DFT results

crystal	symmetry	case	method	remark	result
MoReS2Te2	No. 44	Sb at the Re position, 1 in 4	PBE	-	D(E) averaged from about 0.4 eV below to about 0.4 eV above EF 0.445 states/eV per atom
ordered NbW0.5Mo0.5	No. 25	Pb at the Nb position (site 2 of 4), 12.5% Pb	PBE	-	D(E) averaged from about 0.4 eV below to about 0.4 eV above EF 0.631 states/eV per atom
La2Pt3AuSi4	C2	-	PBEsol	-	D(E) averaged from about 0.4 eV below to about 0.4 eV above EF 0.406 states/eV per atom
BiLi5	No. 155	-	PBE	-	D(E) averaged from about 0.4 eV below to about 0.4 eV above EF 0.395 states/eV per atom
Hf2ZrVTiN5	Imm2	-	LAK	-	D(E) averaged from about 0.4 eV below to about 0.4 eV above EF 0.407 states/eV per atom; degree of spin polarisation around EF 0.06 %; largest local magnetic moment (spin contribution) 0.120 μ_B
Ni3Fe	P4/mmm	Ga substituting for Fe, under +2.4% of biaxial strain in the (001) plane, 25% Ga	PBEsol	-	D(E) averaged from about 0.4 eV below to about 0.4 eV above EF 0.855 states/eV per atom; degree of spin polarisation around EF -46.24 %; cell spin magnetic moment 14.43 μ_B; largest local magnetic moment (spin contribution) 2.797 μ_B
NbSe4W	-	Bi at the Nb position in a sheet, 16.7% Bi	r²SCAN	-	D(E) averaged from about 0.4 eV below to about 0.4 eV above EF 0.335 states/eV per atom
Hf4N6NbZr	No. 156	Pb at the Hf position (site 1 of 4), 25% Pb	r²SCAN	-	D(E) averaged from about 0.4 eV below to about 0.4 eV above EF 0.276 states/eV per atom
HfVTe4	P2/m	-	vdW-DF-cx	-	D(E) averaged from about 0.4 eV below to about 0.4 eV above EF 0.579 states/eV per atom; degree of spin polarisation around EF 57.51 %; largest local magnetic moment (spin contribution) 1.564 μ_B
Nb2WMoS8	Pmm2	In substituting for Nb (site 2 of 2), 1 in 4	r²SCAN	doubtful: the cells may differ in a second way, such as a distortion that only some of them made, so their differences needn't come from the stated change	D(E) averaged from about 0.4 eV below to about 0.4 eV above EF 0.213 states/eV per atom
CHfNZr	No. 160	Mo at the Hf position, 1 in 7	PBEsol	-	D(E) averaged from about 0.4 eV below to about 0.4 eV above EF 0.230 states/eV per atom
InAlAsSb	R3m	-	PBE+D3	-	D(E) averaged from about 0.4 eV below to about 0.4 eV above EF 0.070 states/eV per atom
gold (Au)	No. 225	neutral monovacancy, 27-atom cell	revPBE+D3(BJ)	-	D(E) averaged from about 0.4 eV below to about 0.4 eV above EF 0.242 states/eV per atom
β-tin silicon	-	Ga at a substitutional site, 1 in 32	r²SCAN	-	D(E) averaged from about 0.4 eV below to about 0.4 eV above EF 0.348 states/eV per atom
ordered W0.6Mo0.4Si2	No. 12	-	r²SCAN	-	D(E) averaged from about 0.4 eV below to about 0.4 eV above EF 0.095 states/eV per atom
Mo3ReS8	No. 25	neutral S monovacancy (site 4 of 4), 24-atom cell	rev-vdW-DF2	-	D(E) averaged from about 0.4 eV below to about 0.4 eV above EF 0.240 states/eV per atom
As4P	No. 8	-	PBE+D3(BJ)	-	D(E) averaged from about 0.4 eV below to about 0.4 eV above EF 0.142 states/eV per atom
O4TiV	No. 65	-	PBEsol	-	D(E) averaged from about 0.4 eV below to about 0.4 eV above EF 0.433 states/eV per atom; degree of spin polarisation around EF 86.33 %; largest local magnetic moment (spin contribution) 0.916 μ_B
C3Hf2Ti	No. 139	-	BLYP	-	D(E) averaged from about 0.4 eV below to about 0.4 eV above EF 0.144 states/eV per atom
ditantalum silicide (Ta2Si)	No. 225	-	r²SCAN	-	D(E) averaged from about 0.4 eV below to about 0.4 eV above EF 0.577 states/eV per atom
Fe8Mo3Ti	No. 156	-	LDA	-	D(E) averaged from about 0.4 eV below to about 0.4 eV above EF 1.399 states/eV per atom
ordered NbWS2.5Se1.5	No. 156	P at the S position (site 1 of 5), 1 in 15	r²SCAN	-	D(E) averaged from about 0.4 eV below to about 0.4 eV above EF 0.355 states/eV per atom
MoRe3S4Te4	No. 160	Sb at the Te position (next to 3 Re), 1 in 8	PBE	doubtful: the average over energy may be far from the value at the Fermi level itself, and can even change the other way	D(E) averaged from about 0.4 eV below to about 0.4 eV above EF 0.269 states/eV per atom
NiSbS	P213	-	PBEsol	-	D(E) averaged from about 0.4 eV below to about 0.4 eV above EF 0.433 states/eV per atom